First-principles data

1. Li3Al2, (10-11) film, about 11 Å thick ({411} on the underlying cubic axes), with Zn for the outermost Li: DFT (PBEsol) E_vac − E_F 3.73 eV
2. Fe2CoNi (space group Pmmm), (110) slab, 8.1 Å film: DFT (PBEsol) E_vac − E_F 5.02 eV
3. Li2BaSi (space group Pmmn), (100) surface, 7.0 Å film: PW91 (remark: doubtful) E_vac − E_F 2.44 eV
4. FeCo2, (0001) film, about 12 Å thick ({111} on the underlying cubic axes): DFT-LDA E_vac − E_F 5.44 eV
5. TiMoAl6 (space group C2/m), (010) slab, 7.6 Å film: DFT-LDA E_vac − E_F 4.52 eV
6. VW3 (space group Cmmm), (010) surface, 6.7 Å film: DFT-LDA E_vac − E_F 4.87 eV
7. TaSnS4 (space group P2/m), two-dimensional crystal, 2 layers: PBE+D3(BJ) E_vac − E_F 5.57 eV
8. Ti5MoN6 (space group C2/m), (100) slab, 13.4 Å film: DFT (PBEsol) E_vac − E_F 3.43 eV
9. ScNbInC (space group P6_3mc), (10-10) slab, 11.3 Å film: DFT (PBEsol) E_vac − E_F 2.77 eV
10. zinc germanium nitride (space group R-3m), (10-10) slab, 5.1 Å film: DFT (r2SCAN) E_vac − E_F 5.49 eV
11. Nb2WVO8 (space group Cmm2), (010) slab, 3.4 Å film: revPBE (remark: not the ground state) E_vac − E_F 4.58 eV
12. Li2AgSn2 (space group I4_1/amd), (001) slab, 9.9 Å film: PBE+D3(BJ) E_vac − E_F 3.91 eV
13. B20 rhodium germanide, (001) slab, 7.3 Å film: DFT (PBEsol) E_vac − E_F 4.61 eV
14. ZrAs2 (space group Pnma), (010) surface, 5.5 Å film: DFT (PBEsol) E_vac − E_F 4.34 eV
15. RuNi (space group R-3m), (10-10) slab, 4.5 Å film: DFT (PBE) E_vac − E_F 4.72 eV
16. TiPtSi2, thin film exposing the (010) face, about 9 Å thick (on the ordered crystal's own axes), with Ge for the outermost Si: DFT (r2SCAN) E_vac − E_F 4.67 eV